{"compound": "FeTiTe", "space_group": "F-43m", "method": "r²SCAN", "cell volume per atom [A^3/atom]": 16.6}